At the DFT (r2SCAN) level, GdRh$_3$Si$_2$ in P6/mmm shows an absorptive part of the interband relative permittivity at 0.5 eV of 35, an absorptive part of the interband relative permittivity at 0.75 eV of 37, an absorptive part of the interband relative permittivity at 1 eV of 32, an absorptive part of the interband relative permittivity at 1.25 eV of 25, an absorptive part of the interband relative permittivity at 1.5 eV of 18 and an absorptive part of the interband relative permittivity at 2 eV of 18.

According to DFT (r2SCAN), Ag3ZrF8 in Pm-3m has an absorptive part of the interband relative permittivity at 3 eV of 1.1 and an absorptive part of the interband relative permittivity at 5 eV of 0.69.

According to DFT (r2SCAN), PtAu$_5$ in Cmmm has an absorptive part of the interband relative permittivity at 3 eV of 7.9 and an absorptive part of the interband relative permittivity at 5 eV of 5.6.

According to DFT (r2SCAN), Zr$_2$SnN in P6$_3$/mmc has an absorptive part of the interband relative permittivity at 0.5 eV of 42, an absorptive part of the interband relative permittivity at 0.75 eV of 43, an absorptive part of the interband relative permittivity at 1 eV of 39, an absorptive part of the interband relative permittivity at 1.25 eV of 20, an absorptive part of the interband relative permittivity at 1.5 eV of 16 and an absorptive part of the interband relative permittivity at 2 eV of 19.

According to r²SCAN+rVV10, KAmSe$_2$ in R$\bar{3}$m has an absorptive part of the interband relative permittivity at 0.5 eV of 3.3, an absorptive part of the interband relative permittivity at 0.75 eV of 3.6, an absorptive part of the interband relative permittivity at 1 eV of 0.95, an absorptive part of the interband relative permittivity at 1.25 eV of 0.64, an absorptive part of the interband relative permittivity at 1.5 eV of 0.08 and an absorptive part of the interband relative permittivity at 2 eV of 2.2.

According to DFT (r2SCAN), YMnFe$_4$ in F$\bar{4}$3m has an absorptive part of the interband relative permittivity at 0.5 eV of 47, an absorptive part of the interband relative permittivity at 0.75 eV of 38, an absorptive part of the interband relative permittivity at 1 eV of 44, an absorptive part of the interband relative permittivity at 1.25 eV of 33, an absorptive part of the interband relative permittivity at 1.5 eV of 27 and an absorptive part of the interband relative permittivity at 2 eV of 23.

At the DFT (r2SCAN) level, Ti$_4$Bi$_2$P in I4/mcm shows an absorptive part of the interband relative permittivity at 0.5 eV of 42, an absorptive part of the interband relative permittivity at 0.75 eV of 28, an absorptive part of the interband relative permittivity at 1 eV of 26, an absorptive part of the interband relative permittivity at 1.25 eV of 28, an absorptive part of the interband relative permittivity at 1.5 eV of 28 and an absorptive part of the interband relative permittivity at 2 eV of 21.

At the DFT (r2SCAN) level, PtZnSb in F$\bar{4}$3m shows an absorptive part of the interband relative permittivity at 3 eV of 15 and an absorptive part of the interband relative permittivity at 5 eV of 5.6.

According to DFT (r2SCAN), ScHfNi$_2$Sb$_2$ in I$\bar{4}$2d has an absorptive part of the interband relative permittivity at 0.5 eV of 2.0, an absorptive part of the interband relative permittivity at 0.75 eV of 0.75, an absorptive part of the interband relative permittivity at 1 eV of 0.79, an absorptive part of the interband relative permittivity at 1.25 eV of 1.8, an absorptive part of the interband relative permittivity at 1.5 eV of 3.9 and an absorptive part of the interband relative permittivity at 2 eV of 11.

According to DFT (r2SCAN), Ba$_2$RuRhGa$_6$ in Immm has an absorptive part of the interband relative permittivity at 0.5 eV of 11, an absorptive part of the interband relative permittivity at 0.75 eV of 18, an absorptive part of the interband relative permittivity at 1 eV of 19, an absorptive part of the interband relative permittivity at 1.25 eV of 22, an absorptive part of the interband relative permittivity at 1.5 eV of 19 and an absorptive part of the interband relative permittivity at 2 eV of 20.

At the DFT (r2SCAN) level, V$_8$Rh in I4/mmm shows an absorptive part of the interband relative permittivity at 0.5 eV of 86, an absorptive part of the interband relative permittivity at 0.75 eV of 55, an absorptive part of the interband relative permittivity at 1 eV of 42, an absorptive part of the interband relative permittivity at 1.25 eV of 39, an absorptive part of the interband relative permittivity at 1.5 eV of 33 and an absorptive part of the interband relative permittivity at 2 eV of 27.

At the r²SCAN+rVV10 level, Ag2BiAsTe4 in P2/m shows an absorptive part of the interband relative permittivity at 3 eV of 13 and an absorptive part of the interband relative permittivity at 5 eV of 1.6.